Calculated properties

Ta3In (P4/mmm, tetragonal) by optB88-vdW → calculated electronic band gap 0.0 eV
Nb10Mo (001) (C2/m, monoclinic), thickness t = 18.5 Å by r2SCAN+SOC → calculated electronic band gap 0.0 eV
Ti2Pt3 (Cmcm), (001) surface, 9.2 Å film by HSE → calculated electronic band gap 0.0 eV
In3Se4 (110) (C2/m, monoclinic), thickness t = 3.8 Å by HSE (remark: doubtful: a missing or small moment may come from starting with too little spin, or none) → calculated electronic band gap 0.0 eV [expt.: In3Se4 (phase not stated): optical gap = 0.55 eV (approximate, self-doped n-type)]
HfTa2MoC4 (C2/m), (010) surface, 4.7 Å film by HSE → calculated electronic band gap 0.0 eV
SnZnHg2S4 (P-42m) by HISS+SOC → calculated electronic band gap 1.0 eV
Au4C6Se5S (P1, triclinic) by SOGGA (remark: doubtful: the gap is so narrow that the bands may be crossed or inverted) → calculated electronic band gap 0.0 eV
PdNi2P, film, in (010) orientation,, roughly 8 angstroms thick, using the ordered phase's crystallographic axes, outermost palladium atoms replaced by platinum by r²SCAN → calculated electronic band gap 0.0 eV
CaAu2Al (R-3m, rhombohedral) by HSE → calculated electronic band gap 0.0 eV
CoB (Cmcm) by PBEsol+DMFT → calculated electronic band gap 0.0 eV [expt.: CoB (Pnma): band gap = 0 eV (a metal, no gap)]
Rb2ZrBr6 (Fm-3m, cubic) by r2SCAN+rVV10 → calculated electronic band gap 3.0 eV
Ru2RhCoAl4 (R3m), (11-20) surface, 4.2 Å film by GGA-PBEsol → calculated electronic band gap 0.0 eV
CsRbBi2S4 (C2), (100) surface, 7.8 Å film by HSE → calculated electronic band gap 2.5 eV
InAs (P4_2/mnm, tetragonal) by HSE → calculated electronic band gap 0.5 eV [expt.: InAs (phase not stated): band gap = 0.36 eV (typical value)]
CaBi (10-10) (P6_3/mmc, hexagonal), thickness t = 8.4 Å by r2SCAN+SOC → calculated electronic band gap 0.0 eV
Hf3Se (110) (Cmcm, orthorhombic), thickness t = 10.1 Å by HISS → calculated electronic band gap 0.0 eV
In2SnO5 (001) (Cmcm, orthorhombic), thickness t = 10.5 Å by HSE12 → calculated electronic band gap 3.5 eV
HgMgTe2 (11-20) (R3m, rhombohedral), thickness t = 9.2 Å by GGA-PBEsol → calculated electronic band gap 1.3 eV
In2PSb (Amm2, orthorhombic) by HSE → calculated electronic band gap 0.0 eV
AsP2S6 (P-31m, trigonal) by HSE06+D3(BJ) → calculated electronic band gap 0.0 eV
CrAsTe (Pca2_1, orthorhombic) by HSE12 → calculated electronic band gap 1.3 eV
AgZnGaTe3 (Cm, monoclinic) by SCAN → calculated electronic band gap 0.2 eV
V4AgTe8 (001) (F-43m, cubic), thickness t = 10.9 Å by DFT-LDA → calculated electronic band gap 0.0 eV
In2TeS4 (I4/m), (100) surface, 14.5 Å film by HSE → calculated electronic band gap 2.3 eV